the Rh$_{2}$LaSi$_{2}$N (1 0 0) surface [I4/mmm] (slab thickness = 6.0 Å) was studied in HSE06, where its density of states within about 0.2 eV of the Fermi energy equals 0.341 states/eV per atom. The (11-20) surface of Ta2Nb2CN3 [P-3m1] (4.6 Å film) was studied in r2SCAN, where its average nearest-neighbour interatomic distance equals 2.094 Å, its film thickness (nucleus to nucleus) equals 3.181 Å and its shortest nearest-neighbor distance equals 2.049 Å. FeMg$_{2}$BaH$_{8}$ [P$\bar{3}$m1] was studied in PBEsol+DMFT, where its maximum PM-phase persistent d-shell moment equals 0.033 μB and its largest instantaneous d-electron local moment equals 1.306 μB. Neutral helium at an interstitial site in VRb$_{2}$Br$_{6}$ [Fm$\bar{3}$m] (36-atom simulation cell) was studied in PBEsol, where its density of states within about 0.4 eV of the Fermi energy equals 0.431 states/eV per atom, its spin polarization ratio near the Fermi energy equals 97.02 %, its total spin magnetic moment of the cell equals 4 μB and its largest on-site spin moment equals 1.069 μB. As measured, TiNi (austenite, Pm-3m) has a band gap of 0 eV (metallic, no gap). Within HSE06, TiNi [Pnma] is found to have a calculated bandgap energy of 0.0 eV. the IrPTe (0 0 1) surface [P2$_{1}$/c] (slab thickness = 9.1 Å) was studied in r2SCAN, where its average nearest-neighbour interatomic distance equals 2.378 Å, its film thickness (nucleus to nucleus) equals 7.286 Å and its shortest nearest-neighbor distance equals 2.256 Å. Within MS-B86bl, a hafnium dopant on a vanadium site in V$_{2}$NiSe$_{6}$ [C2/m] (substitution level 1/6) (remark: doubtful: it includes the strain energy of another functional's geometry) is found to have a substitution energy E$_{sub}$ of -1.3 eV. Within LC-ωPBE, a nitrogen dopant on an oxygen site (site 4 of 4) in Dion–Jacobson Nb$_{2}$BiCsO$_{7}$ (substitution level 1/28) is found to have a calculated energy gap between occupied and unoccupied states of 7.346 eV, a total spin magnetic moment of the cell of 1 μB and a largest on-site spin moment of 0.562 μB. Within PBEsol, AuMn$_{2}$N [R$\bar{3}$m] is found to have a bulk modulus B$_{0}$ of 216 GPa. Within r2SCAN, the Zn$_{3}$Pd$_{2}$Ti (1 1 0) surface [P4mm] (slab thickness = 9.0 Å) is found to have a spin polarization ratio near the Fermi energy of 12.57 % and a largest on-site spin moment of 1.003 μB. Within TASK, a neutral missing sulfur atom (site 4 of 4) in Pt$_{2}$SnS$_{4}$Se$_{2}$ [P3m1] (36-atom simulation cell) is found to have a calculated max. energy gap near E$_{F}$ of 0.425 eV and a calculated energy gap between occupied and unoccupied states of 0.425 eV. Sb substituting for Se (site 2 of 3) in CdZn5Se3Te3 [Cm] (1 in 9) was studied in r²SCAN+D3(BJ), where its total spin magnetic moment of the cell equals 0.970 μB and its largest on-site spin moment equals 0.208 μB. Within PBEsol, GaCo$_{4}$Mn$_{3}$ [I4/mmm] (remark: without LO-TO splitting) is found to have a highest-frequency Γ mode without LO–TO splitting of 310 1/cm. Within r2SCAN, the Co$_{2}$FeCr (1 0 0) surface [I$\bar{4}$m2] (slab thickness = 6.9 Å) (remark: doubtful) is found to have a density of states within about 0.2 eV of the Fermi energy of 0.917 states/eV per atom, a spin polarization ratio near the Fermi energy of -36.88 % and a largest on-site spin moment of 3.102 μB. Within HSE06, a neutral Zr vacancy in HfZrGe2 [R-3m] (28-atom cell, from the pure elements) (remark: doubtful: it includes the strain energy of another functional's geometry) is found to have an energy of formation of 4.9 eV. Within PBEsol+DMFT, a neutral missing silver atom in MnAg$_{2}$SbSe$_{4}$ [Pmn2$_{1}$] (32-atom simulation cell) is found to have a maximum PM-phase persistent d-shell moment of 4.456 μB and a largest instantaneous d-electron local moment of 4.505 μB. the NiScC$_{2}$ (1 0 0) surface [P4/nmm] (slab thickness = 5.0 Å) was studied in HSE06 (remark: doubtful: it includes the strain energy of another functional's geometry), where its surface energy per unit area equals 2.1 J m-2. Within r2SCAN, the PtNi (11$\bar{2}$0) surface [P3m1] (slab thickness = 6.7 Å) is found to have a net spin moment of 0.7 μB per atom. Within HSE06, a neutral platinum-on-iridium antisite in PtRhIr$_{2}$ [P4/mmm] (relative to the pure elements, supercell of 32 atoms) (remark: doubtful: it includes the strain energy of another functional's geometry) is found to have an energy of formation of -0.2 eV. Within r2SCAN, NaPoSe$_{2}$ [I4$_{1}$/amd] is found to have a density of states within about 0.2 eV of the Fermi energy of 0.211 states/eV per atom. NiPrGe$_{2}$ [Cmcm] was studied in r2SCAN (remark: doubtful: it includes the strain energy of another functional's geometry), where its formation enthalpy equals -0.8 eV per atom. Within HSE06, NiIrO$_{4}$ [P2/c] is found to have a largest on-site spin moment of 1.463 μB. Au$_{6}$Pd$_{3}$Mn$_{2}$ [C2/m] was studied in PBEsol, where its net spin moment equals 0.8 μB per atom. Within optPBE-vdW, the (100) surface of ThZn4 [I4/mmm] (6.3 Å film) is found to have a density of states within about 0.2 eV of the Fermi energy of 0.949 states/eV per atom.